DFT results

At the PBE0-D3(BJ)//ωB97X-D3(BJ) level, the gas-phase protolysis Ir(acac)(CO)2 + H2O2 → Ir(OOH)(CO)2 + Hacac (Hacac: acetylacetone (enol), acac: acetylacetonate) (remark: the same calculation in ωB97M-V missed its lab check on activation energies; the saddle lies below the separated products; part of the path wasn't followed, so the barrier may be higher) shows an activation enthalpy at 298 K (from separated reactants, singlet path) of 34.5 kJ/mol.